Calculated properties

r2SCAN+rVV10 predicts that C8H8O3S [P21/c] has a nearest neighbours (C–H) of 1.08 Å, a nearest neighbours (C–O) of 1.22 Å, a nearest neighbours (C–C) of 1.38 Å and a nearest neighbours (O–S) of 1.45 Å. r2SCAN+rVV10 predicts that Ba$_{2}$Cs$_{3}$PaS$_{6}$ [C2/m] has a field gradient Vzz (Ba) of 8.34 ×10²¹ V/m², a field gradient's asymmetry (Ba) of 0.15, a quadrupole coupling size (Ba) of 47.6 MHz, a highest NQR line (Ba) of 23.9 MHz, a field gradient Vzz (Pa) of 3.99 ×10²¹ V/m² and a field gradient's asymmetry (Pa) of 0.32. r2SCAN gives AsCeMnO [P4/nmm] a quadrupole coupling size (As) of 21.8 MHz, a highest NQR line (As) of 10.9 MHz, a field gradient Vzz (O) of -0.59 ×10²¹ V/m², a field gradient's asymmetry (O) of 0.59, a quadrupole coupling size (O) of 0.363 MHz and a highest NQR line (O) of 0.103 MHz. r2SCAN gives szaibelyite (B$_{2}$H$_{2}$Mg$_{2}$O$_{6}$) a bulk modulus of 108 GPa. r2SCAN+U shifted to the HSE06 gap predicts that Co$_{2}$O$_{6}$PaTl [Cmcm] has an onset of direct absorption at 1 per μm of 3.34 eV, a calculated onset above band gap of 0.02 eV, an onset of direct absorption at 10 per μm of 3.58 eV, a direct absorption at 589 nm of 0.00 per μm and an efficiency of an ideal solar cell 0.5 μm thick by direct absorption of 2.0 %. r2SCAN+U gives K2NiO2 [I4/mmm] a formation energy of -1.29 eV per atom. r2SCAN + SOC gives Cl$_{8}$K$_{2}$U [C2/m] a valence spin splitting of 0.00 meV, a valence spin splitting coefficient α of 0.00 eV Å, a conduction spin splitting of 0.00 meV and a conduction spin splitting coefficient α of 0.00 eV Å. r2SCAN+rVV10 gives C$_{38}$H$_{30}$S$_{2}$ [P-1] an energy above hull of 147 meV/atom, a cohesive energy of 5.26 eV/atom and a density of 1.38 g/cm³. r2SCAN+U gives MnRhO4 [I41md] a reflectance (450 nm) of 29 %, a reflectance (550 nm) of 32 %, a reflectance (633 nm) of 33 % and a reflectance (650 nm) of 33 %. r2SCAN gives Cu$_{2}$Ga$_{4}$Sr$_{3}$ [C2/m] a states at the Fermi level per eV per atom of its element (Sr 4d) of 0.45, a states at the Fermi level per eV per atom of its element (Cu 3d) of 0.11, a states at the Fermi level per eV per atom of its element (Ga 4s) of 0.033 and a states at the Fermi level per eV per atom of its element (Ga 4p) of 0.55. r2SCAN+rVV10 predicts that Ag$_{2}$STe$_{3}$ [Cc] has a mean Bader basin volume (Ag) of 21.1 Å³, a mean Bader basin volume (Te) of 30.0 Å³ and a mean Bader basin volume (S) of 24.4 Å³. r2SCAN shifted to the HSE06 gap predicts that B$_{3}$H$_{18}$LiMgN$_{2}$ [P6$_{3}$/m] has a refractive index at 589 nm (across c) of 1.57 and a refractive index at 589 nm (along c) of 1.55. r2SCAN+rVV10 gives AgBr$_{4}$Li$_{3}$ [Pmn2$_{1}$] a distance to the next valence band of 0.00 eV. r2SCAN+U shifted to the HSE06 gap predicts that MnO$_{3}$Sr [C2/m] has a refractive index at 589 nm (nearly perpendicular to the bc plane) of 2.12, a refractive index at 589 nm (at 5° from b) of 2.13 and a refractive index at 589 nm (along c) of 2.44. r2SCAN gives CaSnZn [P6$_{3}$/mmc] a resistivity times mean free path along worst axis of 358 ×10⁻¹⁶ Ω m². r2SCAN predicts that AgCa$_{3}$Zn [P2$_{1}$/m] has a field gradient Vzz (Ag) of -2.77 ×10²¹ V/m², a field gradient's asymmetry (Ag) of 0.58, a field gradient Vzz (Zn) of -2.17 ×10²¹ V/m², a field gradient's asymmetry (Zn) of 0.16, a quadrupole coupling size (Zn) of 6.41 MHz and a highest NQR line (Zn) of 1.91 MHz. r2SCAN gives CCrV [P2$_{1}$/c] a mean Bader charge (V) of 1.08 e, a mean Bader charge (Cr) of 0.75 e and a mean Bader charge (C) of -1.83 e. r2SCAN predicts that TiW [P2$_{1}$/m] has a states at Fermi level with spin-orbit coupling of 1.32 per eV per atom and a cohesive energy with spin-orbit coupling of 6.08 eV/atom. r2SCAN gives AuPd$_{4}$Sn [C2/m] an interband ε2 (3 eV) of 9.7 and an interband ε2 (5 eV) of 5.9. r2SCAN + SOC predicts that Ag$_{3}$BrS [Cmcm] has a valence spin splitting of 0.00 meV, a valence spin splitting coefficient α of 0.00 eV Å, a conduction spin splitting of 0.00 meV and a conduction spin splitting coefficient α of 0.00 eV Å. r2SCAN gives YV6Sn2Ge4 [P6/mmm] a field gradient Vzz (Sn) of -24.4 ×10²¹ V/m² and a field gradient's asymmetry (Sn) of 0.00. r2SCAN gives Sr4CaMg5 [P4/mmm] a permittivity at 633 nm (ε1) of -4.8 and a permittivity at 633 nm (ε2) of 11. HSE06 gives SeSnTi [P4/nmm] a calculated band gap of 0.00 eV. r2SCAN gives Bi$_{2}$Rh$_{2}$TiZr [Pm] a mean Bader basin volume (Zr) of 15.3 Å³, a mean Bader basin volume (Ti) of 12.0 Å³, a mean Bader basin volume (Rh) of 22.5 Å³ and a mean Bader basin volume (Bi) of 27.0 Å³.